Within r2SCAN+rVV10, α-PbO (at 600 K) is found to have a lattice thermal conductivity of 3.4 W m⁻¹ K⁻¹, a kL (no isotope scattering) of 3.4 W m⁻¹ K⁻¹, a phonon thermal conductivity for a grain size of 100 nm of 2.9 W m⁻¹ K⁻¹, a lattice thermal diffusivity (D_lat) of 1.7 mm²/s, an isochoric volumetric heat capacity of 2.02 MJ/(m³ K) and an anharmonic linewidth/frequency (heat-capacity-weighted, %) of 7.2.
Within DFT-r2SCAN, MgSnP2 [I-42d] (at 300 K) is found to have a lattice thermal conductivity κL in the a direction of 18 W m⁻¹ K⁻¹, a κph ∥ b of 18 W m⁻¹ K⁻¹ and a lattice thermal conductivity along the c axis of 22 W m⁻¹ K⁻¹.
Within DFT-r2SCAN, MgAlSi [Pnma] is found to have a root-mean-square Fermi velocity of 0.93 ×10⁶ m/s, an ω_log of 22 meV, an α²F(ω)/ω-weighted RMS phonon energy of 27 meV, an EPC constant λ × second moment of the phonon energy ⟨ω²⟩ of 280 meV², an energy below which phonons contribute 50% of the EPC constant λ of 24 meV and an energy of the highest-frequency phonon mode of 45 meV.
Ag2As2O7 [Fd-3m] was studied in DFT-r2SCAN, where its average self-force constant of Ag equals 174 N/m, its average self-force constant of As equals 428 N/m and its average self-force constant of O equals 213 N/m.
BaCa2Zr2O7 [Imm2] was studied in DFT-r2SCAN, where its high-frequency edge of the phonon DOS equals 794 cm⁻¹, its frequency of the highest longitudinal optical (LO) mode at the Γ point equals 794 cm⁻¹, its mean phonon frequency equals 305 cm⁻¹, its Debye temp. (from avg. phonon frequency) equals 585 K, its maximum phonon gap width Δω_max equals 67 cm⁻¹ and its vibrational energy at 0 K equals 56.7 meV per atom.
Within DFT-r2SCAN, alpha-CaSiO3 [C2/c] is found to have an optical permittivity ε_opt of 2.72, an ε0 − ε∞ of 6.44, a RI of 1.65, an optical birefringence of 0.039, a reflectivity below the band gap of 0.060 and an αel of 5.73 Å³ per formula unit. In experiments on CaSiO3 (phase not stated), the refractive index is 1.63 (powder). In experiments on CaSiO3 (wollastonite, P-1), the size of the birefringence is 0.014 (single crystal, at 589 nm).
Y2MnPdO6 [P21/c] (at 600 K) was studied in r2SCAN+U, where its phonon frequency at which cumulative κ_lat reaches 50% of the total equals 64 cm⁻¹ and its phonon frequency at which cumulative κ_lat reaches 90% of the total equals 218 cm⁻¹.
Na2Zn(SeO4)2·2H2O [P-1] (at 300 K) was studied in DFT-r2SCAN, where its phonon frequency at which cumulative κ_lat reaches 50% of the total equals 57 cm⁻¹ and its phonon frequency at which cumulative κ_lat reaches 90% of the total equals 159 cm⁻¹.